Calculated properties

## low-density non-crystalline InGaZnO₄ (mass density 5.24 g/cm³), O atom (neighbours Ga at 1.91 Å (which has 4 O), Zn at 1.92 Å (4 O), Ga at 1.94 Å (4 O), Zn at 2.43 Å (4 O); 2.71 Å from the defect) at an O vacancy (charge +2; the missing O was bonded to 2 In and 2 Zn; nearest metals In at 2.0 Å, Zn at 2.2 Å, Zn at 2.3 Å, Ga at 3.4 Å and Ga at 3.8 Å)
LAK with a full core hole on r²SCAN geometries results
remark: such values missed their lab check; a learned potential made the glass; includes a lasting rearrangement of the glass
O K-edge onset energy relative to that of the same atom in the defect-free cell: -0.07 eV
shift of the intensity-weighted mean energy of the O K-edge absorption vs. the same atom with the defect absent: -0.15 eV

## Ruddlesden-Popper Sr3Ti2O7, (001) film at -3% biaxial strain, space group Ccce
PBEsol results
remark: not checked against measurements
minimum Γ-point optical phonon wavenumber (24-atom cell, without LO/TO splitting): 91 1/cm
maximum optical phonon frequency at Γ (24-atom cell, LO–TO splitting neglected): 863 1/cm

## isolated neutral C–P diatomic system, lowest-energy electronic solution found, classical scattering integral over the repulsive part of the pair potential, energy as ECM
scalar-relativistic r²SCAN results
remark: not checked against measurements
diffusion cross section at 100 eV: 1.92 Å²
diffusion cross section at 300 eV: 0.952 Å²
diffusion cross section at 1000 eV: 0.391 Å²
diffusion cross section at 3000 eV: 0.145 Å²

## single Co atom on unsupported pristine single-layer graphene at 2% equibiaxial tensile strain
RPBE on r²SCAN+rVV10 geometries results
remark: not checked against measurements; assumes that the spin changes freely
activation energy for penetration of the sheet from the site where it lands: 6.75 eV